When a C atom (bonded to 3 H and N; one of 8 alike) of intact adsorbed Hf(NMe2)4 on aminated monoclinic HfO2(001) (bridging NH2: 3.8 nm⁻², bridging OH: 3.8 nm⁻²) (surface concentration Γ = 0.95 nm⁻²) is calculated with r²SCAN ΔSCF on r²SCAN+rVV10 geometries (remark: not checked against measurements; the surface is metastable, as it has a lower form; at best metastable, as a reacted form is lower), the C 1s binding-energy shift relative to gas-phase Hf(NMe2)4 (C bonded to 3 H and N), averaged over 8 atoms of this kind is -1.45 eV, the initial-state contribution to the C 1s core-level binding-energy shift relative to C bonded to 3 H and N in gaseous Hf(NMe2)4, averaged over 8 such atoms is -0.34 eV and the final-state part of the C 1s binding-energy shift vs. the mean of 8 C atoms bonded to 3 H and N in gas-phase Hf(NMe2)4 is -1.11 eV. We ran HSE06-D3(BJ)//r²SCAN+rVV10 on the etch step Cl2(g) → Cl (on 1 O) + Cl (on 2 Ga), with the surface's O-Ga formed (Cl2 breaking its Cl-Cl bond) on bare β-Ga2O3(010) (1.37 nm² cell) (remark: not checked against measurements; the surface is metastable, as it has a lower form) and found that its activation energy from the adsorbed state is 0.19 eV, its ΔE‡ measured from the separated reactants is -0.50 eV and its reverse activation barrier is 1.11 eV. When the point defect Si(As) in luzonite Ga3AlAs4 [P-43m, cubic] (ordered alloy, elemental reference states for all atomic chemical potentials) is calculated with rev-vdW-DF2 with HSE06 band edges (remark: not checked against measurements), the defect formation enthalpy with the Fermi energy at midgap is 1.13 eV and the stable charge state q at midgap E_F is -1 e. We ran r2SCAN on an O atom (bonded to 1 In and 3 Zn; 3.05 Å from the defect) at an O vacancy holding two H (charge 0; as two H on metals; the missing O was bonded to 4 Zn; nearest metals Zn at 1.8 Å, Zn at 2.1 Å, Zn at 2.4 Å, Zn at 2.8 Å and Ga at 3.4 Å) in amorphous multicomponent oxide with In, Ga and Zn cations in a mole ratio of 1:3:6 (remark: not checked against measurements; a learned potential made the glass; with the core hole its sign may differ) and found that its O 1s binding energy shift without final-state effects, relative to the O average in the defect-free film is 0.34 eV and its initial-state ΔBE(O 1s) vs. the same atom without the defect is 0.10 eV.